{"compound": "gas-phase EI fragmentation GaCl2 + e⁻ → [GaCl]⁺ + Cl + 2e⁻", "method": "B2GP-PLYP-D3(BJ)//ωB97X-D3(BJ)", "remark": "not checked against measurements", "thermochemical threshold energy at 0 K [eV]": 11.85}
{"compound": "electron ionization of gaseous BCl(OH2) with neutral loss of BCl to leave H2O⁺ and 2 free electrons", "method": "r2SCAN-D4//ωB97X-D3(BJ)", "remark": "not checked against measurements", "thermochemical threshold energy at 0 K [eV]": 12.47}
{"compound": "the gas-phase dissociative electron attachment e⁻ + Ta(NEt2) → Ta + NEt2⁻", "method": "ωB97M-V//ωB97X-D3(BJ)", "remark": "not checked against measurements; an atom's spin-orbit lowering may be too small", "thermochemical threshold energy at 0 K [eV]": 2.69}
{"compound": "gas-phase ion-pair formation e⁻ + In(MeCp)Me2 → InMe2⁺ + MeCp⁻ + e⁻", "method": "r2SCAN-D4//ωB97X-D3(BJ)", "remark": "not checked against measurements", "thermochemical threshold energy at 0 K [eV]": 6.73}
{"compound": "loss of O⁻ from Co(O)H2 on gas-phase electron attachment to leave neutral CoH2", "method": "CCSD(T)//ωB97X-D3(BJ)", "remark": "not checked against measurements; some of this molecule's thresholds have a large triples correction; spin-contaminated; a species has a lower, rearranged form; the neutral has a lower form", "thermochemical threshold energy at 0 K [eV]": 1.95}
{"compound": "formation of the ZnCl(PH3)⁺/Cl⁻ ion pair in electron collisions with free ZnCl2(PH3) molecules", "method": "ωB97M-V//ωB97X-D3(BJ)", "remark": "not checked against measurements", "thermochemical threshold energy at 0 K [eV]": 7.12}
{"compound": "ionizing electron–Ag(O2CH) collision yielding neutral Ag, a rearranged O2CH cation and 2 free electrons in the gas phase", "method": "CCSD(T)//ωB97X-D3(BJ)", "remark": "not checked against measurements", "thermochemical threshold energy at 0 K [eV]": 10.65}
{"compound": "gas-phase ion-pair formation e⁻ + Mg(OH)(OMe) → Mg(OH)⁺ + OCH3⁻ + e⁻", "method": "PBE0-D3(BJ)//ωB97X-D3(BJ)", "remark": "not checked against measurements", "thermochemical threshold energy at 0 K [eV]": 9.93}
{"compound": "the gas-phase dissociative ionization e⁻ + MoCl4(NEtMe) → MoCl3(NEtMe)⁺ + Cl + 2 e⁻", "method": "ωB97M-V//ωB97X-D3(BJ)", "remark": "not checked against measurements", "thermochemical threshold energy at 0 K [eV]": 9.80}
{"compound": "the gas-phase dissociative ionization e⁻ + BH3(OMe2) → BH2(OMe2)⁺ + H + 2 e⁻", "method": "r2SCAN-D4//ωB97X-D3(BJ)", "remark": "not checked against measurements", "thermochemical threshold energy at 0 K [eV]": 9.34}
{"compound": "gas-phase dissociative electron attachment e⁻ + SnMe3(NSi2H6) → SnMe3⁻ + NSi2H6", "method": "PBE0-D3(BJ)//ωB97X-D3(BJ)", "remark": "not checked against measurements", "thermochemical threshold energy at 0 K [eV]": 2.17}
{"compound": "electron-impact cracking of CF2=CH gas to F⁺ + C2HF + 2e⁻", "system": "parent molecule: 2,2-difluorovinyl radical", "method": "PBE0-D3(BJ)//ωB97X-D3(BJ)", "remark": "not checked against measurements", "thermochemical threshold energy at 0 K [eV]": 20.33}
{"compound": "the gas-phase ion-pair formation e⁻ + RuMeCl → RuMe⁺ + Cl⁻ + e⁻", "method": "PBE0-D3(BJ)//ωB97X-D3(BJ)", "remark": "not checked against measurements; a ground state's spin is unsure", "thermochemical threshold energy at 0 K [eV]": 7.64}
{"compound": "dissociative electron attachment to gas-phase MoH2F2 yielding MoH2F⁻ + F", "method": "B2GP-PLYP-D3(BJ)//ωB97X-D3(BJ)", "remark": "not checked against measurements; a ground state's spin is unsure", "thermochemical threshold energy at 0 K [eV]": 3.99}
{"compound": "the gas-phase dissociative ionization e⁻ + TaCl4(OtBu) → TaCl4 + OtBu⁺ (rearranged) + 2 e⁻", "method": "ωB97M-V//ωB97X-D3(BJ)", "remark": "not checked against measurements", "thermochemical threshold energy at 0 K [eV]": 10.04}
{"compound": "gas-phase EI fragmentation pathway GeOBr2 + e⁻ → GeOBr + Br⁺ + 2e⁻", "method": "PBE0-D3(BJ)//ωB97X-D3(BJ)", "remark": "not checked against measurements", "thermochemical threshold energy at 0 K [eV]": 14.46}
{"compound": "gas-phase EI fragmentation GeCl3(OSiH3) + e⁻ → [GeCl2(OSiH3)]⁺ + Cl + 2e⁻", "method": "PBE0-D3(BJ)//ωB97X-D3(BJ)", "remark": "not checked against measurements", "thermochemical threshold energy at 0 K [eV]": 11.94}
{"compound": "gas-phase dissociative electron attachment e⁻ + InMe2(NHtBu) → InMe(NHtBu) + CH3⁻", "method": "PBE0-D3(BJ)//ωB97X-D3(BJ)", "remark": "not checked against measurements", "thermochemical threshold energy at 0 K [eV]": 2.70}
{"compound": "gas-phase ion-pair formation e⁻ + ZrCl2(NMe2) → ZrCl(NMe2)⁺ + Cl⁻ + e⁻", "method": "r2SCAN-D4//ωB97X-D3(BJ)", "remark": "not checked against measurements", "thermochemical threshold energy at 0 K [eV]": 8.01}
{"compound": "gas-phase EI fragmentation pathway BHI2 + e⁻ → BI2 + H⁺ + 2e⁻", "method": "ωB97M-V//ωB97X-D3(BJ)", "remark": "not checked against measurements", "thermochemical threshold energy at 0 K [eV]": 17.83}
{"compound": "the gas-phase dissociative ionization e⁻ + GeF4(PH3) → GeF3(PH3) + F⁺ + 2 e⁻", "method": "PBE0-D3(BJ)//ωB97X-D3(BJ)", "remark": "not checked against measurements", "thermochemical threshold energy at 0 K [eV]": 22.31}
{"compound": "gas-phase EI fragmentation pathway LuCl2 + e⁻ → LuCl + Cl⁺ + 2e⁻", "method": "B2GP-PLYP-D3(BJ)//ωB97X-D3(BJ)", "remark": "not checked against measurements", "thermochemical threshold energy at 0 K [eV]": 17.26}
{"compound": "formation of the WF4⁺/H⁻ ion pair in electron collisions with free WHF4 molecules", "method": "PBE0-D3(BJ)//ωB97X-D3(BJ)", "remark": "not checked against measurements", "thermochemical threshold energy at 0 K [eV]": 10.59}
{"compound": "gas-phase dissociative ionization e⁻ + SnEt3Cl → SnEt2Cl⁺ + C2H5 + 2 e⁻", "method": "ωB97M-V//ωB97X-D3(BJ)", "remark": "not checked against measurements", "thermochemical threshold energy at 0 K [eV]": 9.50}